Computed values

We ran HSEsol on substitutional nickel on the platinum site (NiPt) in RhPtAg (space group P4/nmm) (12.5% Ni doping) and found that its N(E) within ~0.4 eV of E_F is 0.565 states/eV per atom.

We ran r2SCAN+rVV10 on Ru substituting for Rh in Rh2CuGe (space group Fm-3m) (1 in 16) (remark: doubtful) and found that its N(E) within ~0.4 eV of E_F is 0.461 states/eV per atom.